First-principles data

We ran DFT-PBEsol on Sb in Cu at 350 °C and +0.4 GPa (remark: positive pressure is hydrostatic tension) and found that its solute-vacancy binding energy is 0.468 eV and its exchange barrier is 0.454 eV.